- InGaZnO4 (amorphous, low density, 5.53 g/cm³), O atom (of a hydroxyl; neighbours Zn at 2.09 Å (which has 4 O), Ga at 2.11 Å (5 O), In at 2.15 Å (5 O); H at 0.993 Å; 0.99 Å from the defect) at interstitial H (charge +1; as a hydroxyl; nearest metals Zn at 2.5 Å, In at 2.6 Å, Zn at 2.6 Å, Ga at 2.7 Å and Zn at 2.9 Å): HSE06 ΔSCF on r2SCAN geometries (remark: a learned potential made the glass; the structure isn't a minimum in HSE06; includes a lasting rearrangement of the glass; without the cell's charged background, about 0.2 eV higher per unit of positive charge) O 1s chemical shift in binding energy, referenced to the average of all O sites in the defect-free film 1.47 eV